{"compound": "β-Si3N4", "space_group": "P63/m", "system": "Al on Si's site next to C on Si's site, in its lowest form at each charge", "method": "HSE06", "remark": "not checked against measurements", "defect relaxation volume for q = 0 [Å3]": -0.2}
{"compound": "clean NiAl(110)", "system": "ordered monolayer of the carboxylic acid C12H25NO2 (R-COOH → RCOO* + ½ H2, R = 11-aminoundecyl), grafting density 4.33 molecules/nm², 1 per simulation cell", "method": "BEEF-vdW on rev-vdW-DF2 geometries", "remark": "this kind of calculation missed its lab check; such changes were mostly too negative", "work function change upon coating [eV]": -2.48}
{"compound": "single Cr atom on suspended pristine single-layer 1H-WSe2, 6% biaxial tension applied", "system": "where the atom settles on the sheet", "method": "r2SCAN+rVV10", "Bader charge of Cr [e]": 0.85, "closest Cr–Se distance [Å]": 2.51, "closest Cr–W distance [Å]": 2.91}
{"compound": "a-In–Ga–Zn–O with cation ratio In:Ga:Zn = 2:1:2", "system": "Zn atom (bonded to 4 O; 4.00 Å from the defect) at interstitial H (charge -1; as H on metal; nearest metals Zn at 1.6 Å, In at 1.9 Å, Ga at 3.4 Å, Zn at 3.5 Å and Zn at 3.5 Å)", "method": "HSE06 on r2SCAN geometries", "remark": "such values missed their lab check; a learned potential made the glass; usually not the lowest form at this charge", "C_Q (e²qQ/h) of ⁶⁷Zn [MHz]": -18.0}
{"compound": "hexagonal WS2 (tungsten disulfide)", "space_group": "No. 194", "system": "2H phase, sheared along [1-100] on (0001), remaining stresses zero", "method": "r2SCAN+rVV10", "small-strain shear modulus [GPa]": 16.8}
{"compound": "reaction 28/5 CuAl(s) + [CuCl]4(g) → 16/15 Cu9Al4(s) + 4/3 AlCl3(s)", "method": "rev-vdW-DF2", "remark": "this method missed its lab check, putting depositions too far uphill", "reaction energy (electronic) [eV]": -6.67, "thermodynamic driving force as ΔG of reaction at 200 °C, each gas at 1 bar [eV]": -5.39, "thermodynamic driving force as ΔG of reaction at 300 °C, each gas at 1 bar [eV]": -5.14, "thermodynamic driving force as ΔG of reaction at 400 °C, each gas at 1 bar [eV]": -4.90}
{"compound": "outward diffusion of O at the Ni/Si-terminated NiSi(010) surface", "system": "axes b < a < c, the most weakly bound atom of an adsorbed layer of 10.4 O atoms/nm² (6 per cell), with the others left on the surface, from its most stable site 2.15 to 4.3 Å deep to that up to 2.15 Å deep", "method": "r2SCAN+rVV10 + harmonic transition-state theory on rescaled rev-vdW-DF2 geometries and vibrations", "remark": "not checked against measurements", "log₁₀ k (T = 200 °C, k in s⁻¹)": 9.2, "log₁₀ k (T = 300 °C, k in s⁻¹)": 9.8, "log₁₀ k (T = 400 °C, k in s⁻¹)": 10.3}
{"compound": "SiH3 on the Si-terminated IrSi(011) surface (axes b < a < c) with a precoverage of 7.6 Si per nm²", "system": "surface cell area 1.57 nm²", "method": "optB88-vdW//rev-vdW-DF2", "remark": "the same calculation in rev-vdW-DF2 missed its lab check on clean surfaces; an adsorbed state may be short-lived", "adsorption energy difference from the bare surface (positive if weaker) [eV]": 0.56}
{"compound": "cubic HfC (hafnium carbide)", "space_group": "No. 225", "system": "tin interstitial defect", "method": "PBEsol on r2SCAN geometries", "remark": "not checked against measurements; it pushes an atom of C off its site", "heat of solution of Sn from bulk tin [eV]": 9.61}
{"compound": "AlH2(CH3O)* → AlH(CH3O)* + H* over the clean Al-terminated D023-ZrAl3(110) surface", "method": "RPBE//rev-vdW-DF2", "activation barrier relative to the adsorbed reactant [eV]": 0.26, "TS energy vs. gas-phase reactant [eV]": -1.61}
{"compound": "Ti on the Si site near the interface of Si4O5N2 on Si(001)", "system": "interface 2, depth 1.5 Å into a-Si4O5N2, CN(N) = 1, CN(O) = 3", "method": "HSE06", "remark": "one site in one model", "M_tot (spin) for charge state 0 [Bohr magnetons]": 0.00, "d(Ti–O), shortest bond of the Ti atom, q = 0 [Å]": 1.749, "IAO partial charge on Ti (charge state 0) [e]": 1.51}
{"compound": "regular arsenic-arsenic bond near the interface of Al2O3 with the arsenic-terminated (001) face of GaAs", "system": "1.0 Å into the GaAs from interface 1, the upper As-terminated (001) face of GaAs against Al2O3, at a site bonded to 1 As + 2 Ga", "method": "r²SCAN", "remark": "one site in one model; one charge is only metastable; the same calculation in HSE06 missed its lab check", "thermodynamic charge transition level ε(0/-1) referenced to the GaAs valence band maximum [eV]": 1.24}
{"compound": "orthorhombic (Pca2_1) Hf0.5Zr0.5O2(001) ferroelectric capacitor with O-terminated IrO2(100) electrodes at zero bias", "system": "8 cation planes thick, ordered alloy, rutile IrO2 strained to fit the film, abrupt single-domain model, polarization counted from cubic fluorite, with 1 O added for each outermost cation at its top interface", "method": "LDA on r2SCAN+rVV10 geometries", "remark": "not checked against measurements; carriers spilled into the film in r2SCAN+rVV10, so barriers and fields reflect a pinned band edge, not the interface", "polarisation-induced change in mean electron barrier Δφn (both interfaces, up state minus down state) [eV]": 1.45}
{"compound": "oxygen interstitial close to the amorphous ZrO2/amorphous Al2O3 interface", "system": "4.3 Å into the amorphous ZrO2 from interface 1, bonded to 1 O + 2 Zr at charge +2, bonded to 3 Zr at charge -2, Fermi level at the VBM of amorphous ZrO2, against O2 molecules", "method": "HSE06", "remark": "one site in one model; includes a wider rearrangement of the stack; the defect moves or rebonds away from this site; its depth differs with its charge; not checked against measurements", "E_f (q = +2) [eV]": -1.56}
{"compound": "α-cristobalite SiO2(101) slab bearing 4.9 single silanols (≡Si-OH) per square nanometer of surface", "system": "band of the antisymmetric C-H stretch of CH3 bonded to N (the higher in wavenumber of 2 such; 9 modes per cell) at the reacting site after the step Zn-O-H* + Hf(NMe2)4 → Zn-O-Hf(NMe2)3* + HNMe2 (earlier: ZnMe2 binds at O-H and loses Me as CH4, then H2O replaces the grafted group's Me with OH, releasing CH4), cell area 1.6 nm²", "method": "PBEsol", "remark": "not checked against measurements; the product may have lower forms", "infrared band strength per cell for out-of-plane polarisation [km/mol]": 48}
{"compound": "loss of one H atom from adsorbed NH2NH to the Ir(100) surface, leaving NHNH* and H*", "method": "harmonic transition-state theory on r2SCAN+rVV10//rev-vdW-DF2", "remark": "the same calculation in rev-vdW-DF2 missed its lab check on barriers", "log10 of the forward rate constant in s⁻¹ at 200 °C": 7.3, "log10 of the forward rate constant in s⁻¹ at 300 °C": 8.4, "log10 of the forward rate constant in s⁻¹ at 400 °C": 9.1, "log10 of the reverse rate coefficient in s⁻¹ per surface site at 300 °C, for unit coverages of the reacting species": -1.2}